When one H atom captured by the Si monovacancy in nickel monosilicide (space group #62) (nearest neighbors of H: 3 Ni) is calculated with r2SCAN meta-GGA, the nearest H–Ni separation is 1.64 Å and the distance from H to the nearest ideal Si lattice site (vacant) is 1.06 Å.